Calculated properties

We ran r2SCAN+rVV10 on an orthorhombic (Pca2_1) HfO2(001) ferroelectric capacitor with Ti-terminated TiN(111) electrodes at zero bias (8 cation planes thick, rock-salt TiN strained to fit the film, abrupt single-domain model, polarization counted from cubic fluorite, with 1/2 O added for each outermost cation at its top interface, polarized away from the top interface, at the interface that the polarization points toward) (remark: not checked against measurements) and found that its interplanar distance from the film's interfacial cation layer to the nearest electrode plane is 2.59 angstrom, its electrode rumpling (first atomic layer) is 0.26 angstrom, its σ_Bader (electrode half next to the interface) is 4.06 e/nm², its mean O Bader charge (outermost O sites of the film) is -1.34 e and its maximum height of the film's O atoms above its outermost cation plane is 1.38 angstrom.

We ran r2SCAN+rVV10 on FE Hf0.5Zr0.5O2(111) (Pca2_1) between (111)-oriented iridium plates with no voltage across them (6 cation planes thick, ordered alloy, fcc Ir strained to fit the film, abrupt single-domain model, polarization counted from cubic fluorite, with 1 O removed for each outermost cation at its top interface, polarized away from the top interface, at the interface that the polarization points toward) (remark: not checked against measurements) and found that its interplanar distance from the film's interfacial cation layer to the nearest electrode plane is 2.74 angstrom, its electrode rumpling (first atomic layer) is 0.17 angstrom, its σ_Bader (electrode half next to the interface) is -1.43 e/nm², its mean O Bader charge (outermost O sites of the film) is -1.24 e and its maximum height of the film's O atoms above its outermost cation plane is 0.76 angstrom.

When a shorted capacitor of wurtzite Zn0.67Mg0.33O (0001) between Al-ended IrAl(001) electrodes (8 cation planes thick, ordered alloy with zigzag chains of the rarer cation, CsCl-type IrAl strained to fit the film, single domain, at the interface that the polarization points toward) is calculated with r2SCAN+rVV10 (remark: not checked against measurements; the electrode is strained by up to 6.2%; an interface reacted; the film reconstructed here), the interplanar distance from the film's interfacial cation layer to the nearest electrode plane is 2.68 angstrom, the electrode rumpling (first atomic layer) is 0.29 angstrom, the σ_Bader (electrode half next to the interface) is 3.80 e/nm², the mean O Bader charge (outermost O sites of the film) is -1.49 e and the maximum height of the film's O atoms above its outermost cation plane is 1.52 angstrom.